Calculated properties

Formula  Space group  Functional  Remark  Result
Bi4Te3Se3  R3m  r²SCAN+D4  -  density 7.49 g/cm³; energy above the convex hull of competing phases 3 meV per atom
AgPbSbTe3  Imm2  HSE06 with spin-orbit coupling  -  calculated VBM–CBM gap 0.00 eV
CaPdTeO6  P-31c  HSE  -  calculated minimum vertical gap between the valence and conduction bands 3.60 eV
Sr2NBr  R-3m  the study of doping limits (r²SCAN+rVV10, against HSE06's band edges)  -  n-type doping limit below the CBM -0.49 eV; p-type Fermi-level pinning energy above the valence-band maximum 0.74 eV; larger of the n-type and p-type doping limits 0.74 eV
Mg6SiO8 (311) surface  Fm-3m, #225  r²SCAN  may be polar  surface energy γ 2.23 J/m²
Ag8Cd16Ga7AsS32  Cm, #8  r²SCANh  -  calculated VBM–CBM gap 1.59 eV
CuSn2Sb3  P-3m1, #164  r²SCAN+rVV10  -  mean formation energy of a set of vacancies 0.59 eV
LuTiSb (001) surface  I4/mmm, #139  r²SCAN  -  surface energy γ 0.91 J/m²
Ag3CdF6  P2_1/c, #14  HSE  -  calculated minimum vertical gap between the valence and conduction bands 1.51 eV
Tl7AlSb8  F-43m, #216  r²SCAN+rVV10  -  magnetic moment per atom 0.00 μ_B/atom
Ca16HfGe15O48 (011) surface  P-1, #2  r²SCAN  -  surface energy γ 1.31 J/m²
SrMg2P2  P-3m1  r²SCAN  -  bulk modulus 58 GPa